First-principles data

TaMo3S7Se (space group P3m1), Br_{S} (site 3 of 7), substitution level 1/28 by r2SCAN meta-GGA → N(E) within ~0.4 eV of E_F 0.119 states/eV per atom
MgPtIn (space group I4mm) by BEEF-vdW → N(E) within ~0.2 eV of E_F 0.299 states/eV per atom, average band velocity magnitude at E_F 8.846 10⁵ m/s
Sr3AsClBr2 (space group P4/mmm), Se_{Br}, substitution level 1/8 by M11 (remark: doubtful: the k-mesh, or the interpolation on it, may be too coarse) → computed largest E_g near the Fermi energy 3.487 eV, total spin magnetic moment of the cell 1 μB, largest local magnetic moment (spin contribution) 0.115 μB
Au6Ag2Ge (space group Cmmm) by r2SCAN+SOC (remark: doubtful: the cell's symmetry or starting geometry may have kept it from a lower structure) → N(E) within ~0.4 eV of E_F 0.328 states/eV per atom